With optB86b-vdW on r2SCAN geometries, we obtain for Y on V's site in V2AlC in P63/mmc (remark: not checked against measurements) a solution energy of Y relative to bulk Y and bulk V of 2.18 eV.
Calculations on interstitial Ge in amorphous Si2N2O (charge state +1, E_F at midgap, averaged over the lowest-energy site of each cell) with PBEsol on r2SCAN geometries (remark: not checked against measurements; a learned potential made the glass; the guest binds to a flaw of the glass in some cells) yield a solution energy referenced to bulk Ge of 2.42 eV and a dissolution energy with respect to a free Ge atom of -1.73 eV.
Calculations on interstitial Zr in amorphous TaC (largest interstitial voids as initial sites, relaxed, arithmetic mean over sites) with PBEsol on r2SCAN geometries (remark: not checked against measurements; a learned potential made the glass; an estimate, as the glass settled further at some sites; the glass settled further at some sites) yield a solution energy referenced to bulk Zr of -2.28 eV.
With PBEsol on r2SCAN geometries, we obtain for substitutional Mg on the Ta site (MgTa) in tetragonal Ta4N5 (tantalum nitride) in I4/m (remark: not checked against measurements) a solution energy of Mg relative to bulk Mg and bulk Ta of 0.62 eV.
Calculations on one Ba interstitial in porous carbon-doped oxide (SiCOH) with a methyl-to-Si ratio of 2/3 (charge state +2, E_F at midgap, averaged over the lowest-energy site of each cell) with DD-PBE0 on r2SCAN geometries (remark: not checked against measurements; the glass is a bond-switching model) yield a dissolution energy with respect to a free Ba atom of -4.81 eV.
Calculations on an extra Ag atom in amorphous In2O3 (charge +2, Fermi level at mid-gap, mean over cells' lowest sites) with PBEsol on r2SCAN geometries (remark: not checked against measurements; a learned potential made the glass) yield a solution energy referenced to bulk Ag of 0.18 eV and a dissolution energy with respect to a free Ag atom of -2.91 eV.
With r2SCAN+rVV10, we obtain for one CO2 molecule in TiSi2O6 with an amorphous structure (most favorable site in one cell, center to nearest glass atom 2.92 Å before insertion, shortest contact after insertion 2.80 Å for O–O) (remark: not checked against measurements; a learned potential made the glass; for the intact gas, which may also react with the glass) a gas insertion energy E_ins (w.r.t. the free gas, negative for binding) of -0.47 eV and a ZPE correction to E_sol of 0.03 eV.
With r2SCAN+rVV10, we obtain for one He atom in SnO2 with an amorphous structure (most stable site in a single supercell, center 2.41 Å from the nearest unperturbed host atom, shortest guest–host distance d(He–O) = 2.47 Å) (remark: not checked against measurements; a learned potential made the glass) a gas insertion energy E_ins (w.r.t. the free gas, negative for binding) of 0.11 eV and a ZPE correction to E_sol of 0.05 eV.
Calculations on Sb on Si's site in RhSi in Pnma with optB86b-vdW on r2SCAN geometries (remark: not checked against measurements) yield a solution energy of Sb relative to bulk Sb and bulk Si of 1.37 eV.
Calculations on an extra Ta atom in amorphous TiN (relaxed from the largest voids, mean over sites) with RPBE on r2SCAN geometries (remark: not checked against measurements; a learned potential made the glass; an estimate, as the glass settled further at some sites) yield a solution energy referenced to bulk Ta of 0.23 eV.
With r²SCAN, we obtain for a S interstitial defect (S_i) in tetragonal tantalum in P42/mnm (energetically preferred site, S with 7 neighboring Ta, referenced to S2 gas) (remark: not checked against measurements) a solution energy E_sol excluding zero-point energy of -1.23 eV and a heat of solution with zero-point correction of -1.18 eV.
Calculations on substitutional Mn on the Hf site (MnHf) in hexagonal hafnium diboride in P6/mmm (element-rich limits at μ_i = μ_i(pure element) or where a vacancy formation energy reaches zero, other compounds neglected) with RPBE on r2SCAN geometries (remark: not checked against measurements; may not be converged with the cell's size) yield a defect formation energy of dissolved Mn, Hf-rich chemical potentials, bulk Mn reference of 2.97 eV and a defect formation energy of dissolved Mn, B-rich chemical potentials, bulk Mn reference of 0.04 eV.
With PBEsol on r2SCAN geometries, we obtain for In on N's site in V2N in P-31m (the lowest of the inequivalent sites) (remark: not checked against measurements) a solution energy of In relative to bulk In and N2 of 9.73 eV.
With PBEsol on r2SCAN geometries, we obtain for Fe on Ru's site in RuSi in Pm-3m (rich limits set by the pure elements or spontaneous vacancies, ignoring other compounds) (remark: not checked against measurements) a defect formation energy of dissolved Fe, Ru-rich chemical potentials, bulk Fe reference of 0.00 eV and a defect formation energy of dissolved Fe, Si-rich chemical potentials, bulk Fe reference of -0.92 eV.
Calculations on interstitial Li in IrSi in Pnma with RPBE on r2SCAN geometries (remark: not checked against measurements) yield a solution energy of Li relative to bulk Li of 0.50 eV.
With RPBE on r2SCAN geometries, we obtain for In on Pt's site in PtAl2 in Fm-3m (rich limits set by the pure elements or spontaneous vacancies, ignoring other compounds) (remark: not checked against measurements) a defect formation energy of dissolved In, Pt-rich chemical potentials, bulk In reference of 3.20 eV and a defect formation energy of dissolved In, Al-rich chemical potentials, bulk In reference of 0.56 eV.
Calculations on substitutional Ge on the Al site (GeAl) in hexagonal Ti2AlC (titanium aluminum carbide) in P63/mmc with r²SCAN (remark: not checked against measurements) yield a solution energy of Ge relative to bulk Ge and bulk Al of -0.48 eV.
Calculations on one HF molecule in B-doped silica glass with B/Si = 4/15 (simulated as Si30B8O72) (most stable site in a single supercell, center 2.69 Å from the nearest unperturbed host atom, shortest guest–host distance d(H–O) = 1.75 Å) with PBE0-D3(BJ) on r2SCAN+rVV10 geometries (remark: not checked against measurements; the glass is a bond-switching model) yield a gas insertion energy E_ins (w.r.t. the free gas, negative for binding) of -0.42 eV.
Calculations on Ta on V's site in VN in P-6m2 with RPBE on r2SCAN geometries (remark: not checked against measurements) yield a solution energy of Ta relative to bulk Ta and bulk V of 0.44 eV.
With r2SCAN+rVV10 on r2SCAN geometries, we obtain for interstitial Mo in amorphous Sc2O3 (charge state +6, E_F at midgap, averaged over the lowest-energy site of each cell) (remark: not checked against measurements; a learned potential made the glass) a solution energy referenced to bulk Mo of 0.47 eV and a dissolution energy with respect to a free Mo atom of -5.51 eV.
Calculations on substitutional Be on the Ta site (BeTa) in trigonal tantalum hemicarbide in P-3m1 with r²SCAN (remark: not checked against measurements) yield a solution energy of Be relative to bulk Be and bulk Ta of 3.34 eV.
Calculations on substitutional Mn on the Mo site (MnMo) in tetragonal molybdenum disilicide in I4/mmm (element-rich limits at μ_i = μ_i(pure element) or where a vacancy formation energy reaches zero, other compounds neglected) with r²SCAN (remark: not checked against measurements; may not be converged with the cell's size) yield a defect formation energy of dissolved Mn, Mo-rich chemical potentials, bulk Mn reference of 1.33 eV and a defect formation energy of dissolved Mn, Si-rich chemical potentials, bulk Mn reference of -0.08 eV.
With r²SCAN, we obtain for an extra Sn atom in amorphous Ta40W35Si25 (relaxed from the largest voids, mean over sites) (remark: not checked against measurements; a learned potential made the glass; an estimate, as the glass settled further at some sites) a solution energy referenced to bulk Sn of 1.86 eV.
Calculations on substitutional Mo on the Al site (MoAl) in cubic ScAl intermetallic in Pm-3m with RPBE on r2SCAN geometries (remark: not checked against measurements) yield a solution energy of Mo relative to bulk Mo and bulk Al of 0.08 eV.